compound & case & functional & H-Si bond distance at the defect in the 64-site cell with one k-point [angstrom] & total spin magnetic moment [Bohr magnetons] \\
\hline
GaSb-I & (H_i–Si_Sb) defect complex, trigonal C_3v center, charge q = 0 & r²SCAN & 1.560 & 0 \\